First-principles data

ωB97M-V//r²SCAN+rVV10 predicts that SiMe3(NMe2) adsorbed on bare rutile GeO2(110) (coverage 0.93 per nm², reacted: split into SiC3H9 (on O) and C2H6N (on Ge), 1 Si-N bond opened) (remark: not checked against measurements; depends on the slab's thickness; other products may be lower) has a reactive adsorption energy relative to the gas-phase molecule (negative = exothermic) of -2.44 eV.
harmonic transition-state theory on optB88-vdW//rev-vdW-DF2 predicts that the splitting of surface-bound WOCl₄ into adsorbed WOCl₃ and one chlorine adatom on the silicon-terminated (112) face of tetragonal WSi₂ precovered with 18.5 tungsten atoms per square nanometer (slab area 1.24 × 10⁻¹⁴ cm² per cell) (remark: the same calculation in rev-vdW-DF2 missed its lab check on clean surfaces' barriers; the layer is metastable; may be too fast, as any rise to the separated fragments isn't counted; further bonds break past the saddle) has a log10 of the probability of reaction per surface impingement from the gas at 300 °C of 0.0.
LAK on r²SCAN geometries gives an O atom (bonded to 2 In, 1 Ga and 1 Zn at 1.86 to 2.45 Å) in amorphous 2:3:1 indium-gallium-zinc oxide (quenched structure 8, no defects) (remark: such values missed their lab check; a learned potential made the glass) a NQCC C_Q for ¹⁷O of -1.11 MHz.
r2SCAN predicts that Ta→Ru substitution (Ta in place of Ru) at the Σ3 (111)[1-10] symmetric tilt GB in CsCl-structure RuAl (preferred segregation site, areal solute density 1/0.62 nm⁻²) has a nearest Ru neighbor distance of the Ta solute of 2.39 Å, a nearest Al neighbor distance of the Ta solute of 2.65 Å, a Bader charge of the Ta solute of 0.78 e, a Hirshfeld-projected local moment on the Ta impurity atom of 0.00 μB and a Voronoi volume V_V of solute Ta of 14.5 Å3.
r²SCAN+rVV10 predicts that the band of the Si-H stretch of SiH bonded to three Ru (one mode per cell) at the reacting site after the step SiH3(NiPr2) → SiH3* + NiPr2* on bare Ru(0001) (1.0 nm² cell) (remark: the product may have lower forms) has a mean bond length ⟨r⟩ of the stretching bonds of 1.487 Å and an axial component of the bond's Cartesian interatomic force constant of 16.4 eV/Å².
RPBE predicts that a single V adatom on bare tetragonal W2N(001), of the β-Mo2N type (remark: the same calculation in r2SCAN+rVV10 missed its lab check on barriers; the adatom is metastable, as it's lower once it enters or rearranges the surface; it may sink or react before it hops; functionals disagree on its spin; the surface is metastable, as it has a lower form) has an adatom migration barrier for hopping in the most favorable direction of 0.707 eV.
r2SCAN predicts that a pair made of oxygen at a substitutional site and aluminum at a substitutional site in carbon in Fd-3m, No. 227 (q = -1, point group Cs) has a mean separation of the defect's oxygen atom from 2 neighbouring carbon atoms of 1.399 Å and a total spin moment m_spin of 0 μB.
HSE06 gives a pair made of an yttrium-on-lanthanum substitution and an yttrium-on-lanthanum substitution in A-type lanthanum oxide (charge -1, spin 1/2, about C1 symmetry, nucleus: La with 7 O at 2.31 to 2.77 Å, 6.65 Å from the atom with the most spin) (remark: the defect's images may have set the spin's place) an atomic spin population (Voronoi partitioning) of 0.005 electrons, a d-orbital spin population in the atom's PAW sphere of 0.003 electrons and a f component of the site's PAW-sphere spin magnetisation of 0.002 electrons.
RPBE//rev-vdW-DF2 predicts that cleavage of hydrogen from surface-bound CH₃CH(CH₃)N, with CH₃C(CH₃)N and H both staying adsorbed, on NiAl(100) terminated by aluminum (remark: not checked against measurements) has a reaction energy with each species adsorbed separately of -0.45 eV.
r²SCAN ΔSCF on r²SCAN+rVV10 geometries gives an F atom (bonded to N; one of 3 alike) of intact adsorbed NF3 on fluorinated monoclinic HfO2(001), with 7.6 bridging F per nm² (coverage 0.95 per nm²) (remark: its lab check passed, but had no case like this; one of several forms of this termination; the surface is metastable, as it has a lower form; at best metastable, as a reacted form is lower; less sure, as electrons probably drifted into a level that the hole pulls down) a F 1s binding energy (referenced to the vacuum level of the adsorbate-free surface, calibrated to one measured line) of 694.27 eV.
r²SCAN+rVV10 with PBEsol's Born charges and ε∞ predicts that the Ruddlesden–Popper (RP) compound Sr₄Hf₃O₁₀ ((001)-oriented film under 0% biaxial strain, space group P21/c, axes of the ideal Ruddlesden-Popper cell with a ≤ b, single domain, 0 K, constant strain) (remark: not checked against measurements; the Ruddlesden-Popper cell can't hold tilts that may lower it) has an out-of-plane differential permittivity averaged over fields from −1 to +1 MV/cm of 18.9, a field-induced polarization perpendicular to the film at 1 MV/cm of 1.58 μC cm⁻² and a stored energy density U (E = 1 MV/cm, out of plane) of 0.79 J/cm³.
r²SCAN+rVV10 gives the etch step (*Ge)GeCl3 + H(g) → *Ge• + GeHCl3(g) (H• breaking the last Ge-Ge back bond) on Ge(111) with one H on each top Ge atom (periodic surface cell, 1.25 nm² in area) a zero-point correction to the adsorption energy before reaction of 0.03 eV.
LAK on r²SCAN geometries gives SiGe (F-43m) with 6.25% of the Ge atoms replaced by Mg (1.5×10²¹ cm⁻³) (long-range-ordered alloy, regularly spaced neutral dopants, constrained to the pristine r2SCAN cell, no SO coupling) (remark: not checked against measurements) a depth of the Fermi level below the VBM (pristine host, same hole density, compensating jellium) of 0.655 eV.
LAK on r²SCAN geometries predicts that a hydroxyl's O at interstitial H (charge +1) in amorphous 1:2:1 indium-gallium-zinc oxide (remark: such values missed their lab check; a learned potential made the glass; some sites include a lasting rearrangement of the glass) has a site-averaged magnitude of C_Q for ¹⁷O (32 sites) of 6.15 MHz, a smallest magnitude of C_Q = e²qQ/h for ¹⁷O among 32 sites of 4.68 MHz, a ¹⁷O C_Q magnitude (max of 32 sites) of 7.61 MHz, a variability (1 SD) in the magnitude of the ¹⁷O QCC (C_Q) across 32 sites of 0.84 MHz, a site-averaged ¹⁷O quadrupolar coupling magnitude abs(C_Q) over 8 sites bonded to 2 Ga of 6.65 MHz and an average magnitude of C_Q = e²qQ/h for ¹⁷O over the 5 sites with a bonding environment of 1 Ga and 1 Zn of 6.00 MHz.
PBEsol predicts that Zn_1 on Mo(100) has a nearest-neighbor Mo distance at the saddle point of the minimum-barrier hop of 2.60 Å, a z_TS − z_top(clean) for the lowest-barrier hop of 1.89 Å, a q_Bader at the saddle point of the easiest hop of -0.09 e and an unsigned Hirshfeld spin moment of the adatom in the transition state for the easiest hop of 0.00 μB.
PBEsol gives diffusion of the pair of substitutional S and a vacancy on Co sites along the Σ5 (310)[001] symmetric tilt grain boundary in fluorite CoSi2 (remark: not checked against measurements; the defect's lowest form includes an antisite, and might come apart) a defect segregation energy, E_seg, from the CoSi₂ bulk to the boundary (negative for attraction) of -2.74 eV.
G0W0@ωB97X-D3(BJ)//ωB97X-D3(BJ) gives gaseous AlH3(NEtMe2) (name: (ethyldimethylamine)trihydridoaluminium (DMEAA)) a BE of occupied level 1 (levels counted from the highest, degeneracies grouped) of 10.0 eV.
transition-state theory on PBEsol gives a single Mg adatom at a close-packed step of V(110) (remark: the same calculation in r2SCAN+rVV10 missed its lab check on barriers; the search for paths was incomplete; a saddle lies slightly off the traced path; only a scale, as the barrier is under 3 kT) a terrace hopping rate per path at 25 °C of 2.9e+11 s⁻¹, a terrace hopping rate per path at 100 °C of 4.1e+11 s⁻¹, a terrace hopping rate per path at 250 °C of 6.1e+11 s⁻¹ and a terrace hopping rate per path at 400 °C of 7.5e+11 s⁻¹.
r2SCAN predicts that Nb at the Σ3 (112)[1-10] symmetric tilt grain boundary in fcc Ir (substituting for Ir 0.5 Å from the boundary plane, one solute atom per 0.72 nm²) (remark: this method missed its lab check) has a dopant or impurity segregation energy, bulk Ir substitutional site as zero (negative if trapped) of 0.27 eV.
HSE06 gives silicon dangling bond with two Si neighbors and one O neighbor, near the interface between Si(001) and SiO₂ (1.2 Å into the Si from interface 1, total charge +1, reaction: Si-H + H on an anion → bare Si + H2) (remark: one path at one site in one model; this method missed its lab check) a transition-state energy E_TS referenced to an isolated neutral DB, H₂(g) and a hole at the silicon valence band edge of 0.23 eV and a product-state energy referenced to the neutral dangling bond alone, gaseous H₂ and a hole at the valence band edge of Si of -0.34 eV.
ωB97M-V//ωB97X-D3(BJ) gives the gas-phase reaction Si(OCH3)3(CH2CH2CH3) + cyclo[NHSiH2NHSiH2] → Si(OCH3)2(CH2CH2CH3)(NHSiH2NHSiH2OCH3) (second reactant: a molecular model of a silazane ring of two Si; surface modeled: silicon nitride) (remark: not checked against measurements; a structure keeps a stray imaginary mode) a Δ_rH(298 K) of -116.2 kJ/mol, a reaction Gibbs free energy (T = 100 °C, p = 1 bar) of -52.1 kJ/mol, a reaction Gibbs free energy (T = 200 °C, p = 1 bar) of -33.6 kJ/mol, a reaction Gibbs free energy (T = 300 °C, p = 1 bar) of -15.1 kJ/mol and a reaction Gibbs free energy (T = 400 °C, p = 1 bar) of 3.4 kJ/mol.
r²SCAN with semicore states gives an O atom (bonded to 1 In and 3 Zn at 1.95 to 2.48 Å) in a-In-Zn-O (cation ratio In:Zn = 1:3) (quenched structure 7, no defects) (remark: such values missed their lab check; a learned potential made the glass) a NQCC C_Q for ¹⁷O of 4.25 MHz.
DD-r²SCAN predicts that a pair made of fluorine at an interstitial site and arsenic at a substitutional site in silicon (spin state with total moment 0 μB for defect charge +2 and 1 μB for defect charge +1) (remark: one charge is never the lowest (negative U); the pair isn't bound at some charges; such values missed their lab check) has an emission FWHM at 0 K for electron capture in charge state +2 of 0.09 eV and a photoluminescence linewidth at 0 K for recombination of a valence-band hole with the defect in charge state +1 of 0.20 eV.
PBEsol gives Ti-doped m-Hf₀.₇₅Zr₀.₂₅O₂ (P21/c), 3.12 cat% Ti (0 GPa, Hf₂₃Zr₈TiO₆₄ quasirandom supercell, single configuration) (remark: not checked against measurements) a tr(ε_∞)/3 of 5.11.